triclinic In7N6As (space group P1), neutral vacant N site (Vac_N) (site 3 of 6), simulation box of 28 atoms | HSE06 | near-Fermi-level density of states (DOS, window half-width ≈ 0.4 eV) 0.128 states/eV per atom
tetragonal NbRu2Cu (space group P4/mmm), neutral antisite Ru on the Cu sublattice (Ru_Cu), simulation box of 32 atoms | r²SCAN | near-Fermi-level density of states (DOS, window half-width ≈ 0.4 eV) 0.829 states/eV per atom